r2SCAN+D3(BJ)-ATM gives SrLaAsS in R3m a lowest zone-centre optic mode frequency (negative when imaginary) of 97.92 1/cm. DFT (r2SCAN) gives MAX-phase Ta2GaC ((0001) biaxial strain, ε = +2.4%) a cell volume per atom of 14.5 Å³/atom. PET-MAD-S 1.6 (machine-learned potential) gives Fr2ZnF5 in P4/mmm (+1% axial strain in the [110] direction) a cell volume per atom of 20.6 Å³/atom. DFT-PBEsol predicts that InSb in I4_1/amd (remark: doubtful) has a mean Fermi speed of 11.07 10⁵ m/s.